Calculated properties

We ran PBEsol+DMFT on a substitutional Zr impurity at the Ca site (Zr_{Ca}) in CaCuO₂ (P4/mmm) (1 of 8 replaced) and found that its largest lasting moment of a d shell in the paramagnet is 0.097 μB and its largest instantaneous moment of a d shell is 0.666 μB. When ScVSb (Pnma) is calculated with MACE-MPA-0 (machine-learned potential), the lowest optical phonon at the zone centre (negative if imaginary) is 70.39 cm⁻¹. We ran GAM on a (001) film of MoNi2 (about 8 Å thick ({0001} on the underlying hexagonal axes)) and found that its density of states within about 0.2 eV of the Fermi level is 0.967 states/eV per atom. We ran DFT-LDA on YNi6Ge6 (P6/mmm) and found that its density of states within about 0.4 eV of the Fermi level is 0.546 states/eV per atom. We ran MS1 on W substituting for In in Nb3In (Pm-3n) (1 in 8) (remark: doubtful: it includes the strain energy of another functional's geometry) and found that its substitution energy is -0.40 eV. When Cd₈SeSTe₆ (Pm) is calculated with Stillinger-Weber (force field), the volume is 31.9 Å³/atom. When a substitutional Si impurity at the Ge site (Si_{Ge}) in Ca₂Cu₃Ge (P6₃/mmc) (1 of 6 replaced) is calculated with PET-MAD-S 1.6 (machine-learned potential), the substitution energy is 0.05 eV. We ran PET-OMat-S (machine-learned potential) on neutral Pt on the Cu site (Pt_{Cu}) (site 2 of 3) in PtCu₆ (R3̄m) (supercell of 28 atoms, under copper-rich conditions) and found that its formation energy is 0.26 eV. When a substitutional Pb impurity at the Pt site (Pb_{Pt}) in Cr3Si-type V₃Pt (1 of 8 replaced) is calculated with BEEF-vdW, the density of states within about 0.4 eV of the Fermi level is 1.223 states/eV per atom. When RbLiMoO4 (Cc) is calculated with AM05, the theoretical widest gap near the Fermi level is 4.726 eV and the theoretical gap between filled and empty levels is 4.726 eV. When LaTa₂Ru₃ (110) (P4/mmm) (t_film = 8.9 Å) is calculated with HSE06 hybrid DFT, the theoretical band gap is 0.00 eV. When LaSc₂Rh₉ (100) (C2/m) (t_film = 8.4 Å) is calculated with DFT (PBEsol), the surface energy is 2.03 J/m2. We ran N12 on L11 PtCu and found that its density of states within about 0.4 eV of the Fermi level is 0.490 states/eV per atom. We ran DFT (PBEsol) on Ba₆GaBiSb (P6̄) and found that its volume is 40.9 Å³/atom. We ran r2SCAN+D3(BJ) on RhSbSe₄ (C2/m) and found that its formation energy is -0.41 eV/atom. When In₅GaAs₂Sb₄ (100) (C2) (t_film = 13.4 Å) is calculated with r2SCAN meta-GGA, the mean distance to the nearest neighbour is 2.662 Å, the distance between the film's outermost nuclei is 11.86 Å and the shortest distance between two atoms is 2.544 Å. When a substitutional Mg impurity at the Ti site (Mg_{Ti}) (14-fold site) in Ti₃Ru (P4/mmm) (1 of 24 replaced) is calculated with r2SCAN+SOC, the density of states within about 0.4 eV of the Fermi level is 1.043 states/eV per atom. We ran r2SCAN+SOC on Ba₂PtSi (010) (Amm2) (t_film = 10.1 Å) and found that its density of states within about 0.2 eV of the Fermi level is 0.722 states/eV per atom. When a substitutional Cd impurity at the Mg site (Cd_{Mg}) in MgMoPt₆ (P4/mmm) (1 of 4 replaced) is calculated with OFR2, the density of states within about 0.4 eV of the Fermi level is 0.693 states/eV per atom. When Hf₄AuSnN₂ (112̄0) (P6̄m2) (t_film = 6.5 Å) is calculated with optPBE-vdW, the work function is 3.87 eV. When a substitutional N impurity at the C site (N_{C}) in YRhBC (P4/nmm) (1 of 8 replaced) is calculated with HSE06 hybrid DFT, the substitution energy is -3.05 eV. When FePd3 (Pm-3m) is measured, the saturation moment per atom is 1.09 μB (Cu3Au type, 0 K, ordered state). We ran PBEsol+SOC on L12 FePd3 (Pm-3m) and found that its net magnetic moment is 1.08 μB/atom. When TaNbC2 (I41/amd) is calculated with vdW-DF, the density of states within about 0.2 eV of the Fermi level is 0.350 states/eV per atom. When NbMo2ReS8 (Imm2) is calculated with vdW-DF-cx, the theoretical widest gap near the Fermi level is 0.686 eV and the theoretical gap between filled and empty levels is 0.686 eV.